{"compound": "ordered NiSb0.75As0.25", "space_group": "P-6m2", "method": "r²SCAN", "partial DOS of Ni 3d states at EF per eV and Ni atom": 0.48, "partial DOS of Sb 5s states at EF per eV and Sb atom": 0.076, "partial DOS of Sb 5p states at EF per eV and Sb atom": 0.31, "partial DOS of As 4s states at EF per eV and As atom": 0.072, "partial DOS of As 4p states at EF per eV and As atom": 0.38}
{"compound": "Zr3Rh2Ag", "space_group": "P4/mmm", "method": "r²SCAN", "partial DOS of Zr 4d states at EF per eV and Zr atom": 1.10, "partial DOS of Rh 4d states at EF per eV and Rh atom": 0.52, "partial DOS of Ag 4d states at EF per eV and Ag atom": 0.12}
{"compound": "Tl9ThTe6", "space_group": "I4/m", "method": "r2SCAN+rVV10", "partial DOS of Tl 6s states at EF per eV and Tl atom": 0.032, "partial DOS of Tl 6p states at EF per eV and Tl atom": 0.44, "partial DOS of Th 6d states at EF per eV and Th atom": 1.05, "partial DOS of Th 5f states at EF per eV and Th atom": 0.23, "partial DOS of Te 5s states at EF per eV and Te atom": 0.061, "partial DOS of Te 5p states at EF per eV and Te atom": 0.079}
{"compound": "CoIrSi", "space_group": "P4/nmm", "method": "r²SCAN", "partial DOS of Co 3d states at EF per eV and Co atom": 1.21, "partial DOS of Ir 5d states at EF per eV and Ir atom": 0.49, "partial DOS of Si 3p states at EF per eV and Si atom": 0.11}
{"compound": "hexagonal Mn3Ge", "space_group": "P63/mmc", "method": "r²SCAN", "partial DOS of Mn 3d states at EF per eV and Mn atom": 0.63, "partial DOS of Ge 4s states at EF per eV and Ge atom": 0.021, "partial DOS of Ge 4p states at EF per eV and Ge atom": 0.20}
{"compound": "TaCoB", "space_group": "Pmmn", "method": "r²SCAN", "partial DOS of Ta 5d states at EF per eV and Ta atom": 0.28, "partial DOS of Co 3d states at EF per eV and Co atom": 0.43, "partial DOS of B 2p states at EF per eV and B atom": 0.11}
{"compound": "Pd7Bi3", "space_group": "C2/m", "method": "r²SCAN", "partial DOS of Pd 4d states at EF per eV and Pd atom": 0.35, "partial DOS of Bi 6s states at EF per eV and Bi atom": 0.072, "partial DOS of Bi 6p states at EF per eV and Bi atom": 0.51}
{"compound": "Sc6Fe2Pd", "space_group": "Immm", "method": "r²SCAN", "partial DOS of Sc 3d states at EF per eV and Sc atom": 0.89, "partial DOS of Fe 3d states at EF per eV and Fe atom": 0.61, "partial DOS of Pd 4d states at EF per eV and Pd atom": 0.14}
{"compound": "CrZn12", "space_group": "I4/mmm", "method": "r²SCAN", "partial DOS of Cr 3d states at EF per eV and Cr atom": 0.44, "partial DOS of Zn 3d states at EF per eV and Zn atom": 0.005}
{"compound": "Ni7Sn2GeAs2", "space_group": "I4/mmm", "method": "r²SCAN", "partial DOS of As 4p states at EF per eV and As atom": 0.25}
{"compound": "Tl3Ag2PaSe6", "space_group": "C2/m", "method": "r2SCAN+rVV10", "partial DOS of Tl 6s states at EF per eV and Tl atom": 0.15, "partial DOS of Tl 6p states at EF per eV and Tl atom": 0.11, "partial DOS of Ag 4d states at EF per eV and Ag atom": 0.34, "partial DOS of Pa 6d states at EF per eV and Pa atom": 0.16, "partial DOS of Pa 5f states at EF per eV and Pa atom": 0.48, "partial DOS of Se 4p states at EF per eV and Se atom": 0.53}
{"compound": "Y2Zn2Ga3", "space_group": "Cmcm", "method": "r²SCAN", "partial DOS of Y 4d states at EF per eV and Y atom": 0.57, "partial DOS of Zn 3d states at EF per eV and Zn atom": 0.008, "partial DOS of Ga 4s states at EF per eV and Ga atom": 0.012, "partial DOS of Ga 4p states at EF per eV and Ga atom": 0.18}
{"compound": "Ta4NiRh", "space_group": "I422", "method": "r²SCAN", "partial DOS of Ta 5d states at EF per eV and Ta atom": 0.82, "partial DOS of Ni 3d states at EF per eV and Ni atom": 0.34, "partial DOS of Rh 4d states at EF per eV and Rh atom": 0.24}
{"compound": "TiPt6Sb", "space_group": "P4/mmm", "method": "r²SCAN", "partial DOS of Ti 3d states at EF per eV and Ti atom": 1.00, "partial DOS of Pt 5d states at EF per eV and Pt atom": 0.51, "partial DOS of Sb 5s states at EF per eV and Sb atom": 0.032, "partial DOS of Sb 5p states at EF per eV and Sb atom": 0.85}
{"compound": "Sc6NS2", "space_group": "P21/c", "method": "r²SCAN", "partial DOS of Sc 3d states at EF per eV and Sc atom": 0.96, "partial DOS of N 2p states at EF per eV and N atom": 0.070, "partial DOS of S 3p states at EF per eV and S atom": 0.058}
{"compound": "LiYb2Fe2N3", "space_group": "C2/c", "method": "r²SCAN", "partial DOS of Yb 5d states at EF per eV and Yb atom": 0.046, "partial DOS of Yb 4f states at EF per eV and Yb atom": 0.62, "partial DOS of Fe 3d states at EF per eV and Fe atom": 0.059, "partial DOS of N 2p states at EF per eV and N atom": 0.033}
{"compound": "Ba2YGeS5", "space_group": "Cmc21", "method": "r2SCAN+rVV10", "partial DOS of Ba 5d states at EF per eV and Ba atom": 0.006, "partial DOS of Y 4d states at EF per eV and Y atom": 0.013, "partial DOS of Ge 4s states at EF per eV and Ge atom": 0.099, "partial DOS of Ge 4p states at EF per eV and Ge atom": 0.055, "partial DOS of S 3p states at EF per eV and S atom": 0.026}
{"compound": "Mn", "space_group": "I-43m", "method": "r²SCAN", "partial DOS of Mn 3d states at EF per eV and Mn atom": 0.77}
{"compound": "Hf4ZrMo", "space_group": "C2/m", "method": "r²SCAN", "partial DOS of Hf 5d states at EF per eV and Hf atom": 0.99, "partial DOS of Zr 4d states at EF per eV and Zr atom": 1.13, "partial DOS of Mo 4d states at EF per eV and Mo atom": 0.57}
{"compound": "RhIn3", "space_group": "P42/mnm", "method": "r²SCAN", "partial DOS of Rh 4d states at EF per eV and Rh atom": 0.23, "partial DOS of In 5s states at EF per eV and In atom": 0.027, "partial DOS of In 5p states at EF per eV and In atom": 0.15}
{"compound": "TiAu3Zn2", "space_group": "P4/mmm", "method": "r²SCAN", "partial DOS of Ti 3d states at EF per eV and Ti atom": 1.24, "partial DOS of Au 5d states at EF per eV and Au atom": 0.085, "partial DOS of Zn 3d states at EF per eV and Zn atom": 0.005}
{"compound": "ordered Hf0.5Zr0.5PdAgIn", "space_group": "P-4m2", "method": "r²SCAN", "partial DOS of Hf 5d states at EF per eV and Hf atom": 0.79, "partial DOS of Zr 4d states at EF per eV and Zr atom": 0.88, "partial DOS of Pd 4d states at EF per eV and Pd atom": 0.16, "partial DOS of Ag 4d states at EF per eV and Ag atom": 0.075, "partial DOS of In 5s states at EF per eV and In atom": 0.015, "partial DOS of In 5p states at EF per eV and In atom": 0.24}
{"compound": "Li8Hg3", "space_group": "R-3m", "method": "r²SCAN", "partial DOS of Hg 5d states at EF per eV and Hg atom": 0.010}
{"compound": "Cu3Au2Zn3", "space_group": "Pmmm", "method": "r²SCAN", "partial DOS of Cu 3d states at EF per eV and Cu atom": 0.089, "partial DOS of Au 5d states at EF per eV and Au atom": 0.074, "partial DOS of Zn 3d states at EF per eV and Zn atom": 0.006}